First-principles data

Ca3MgSe4 (Pm-3m) by PBE0 (remark: doubtful: it includes the strain energy of another functional's geometry) => alloy formation enthalpy from the Fm-3m parent compounds MgSe and CaSe 47.57 meV/atom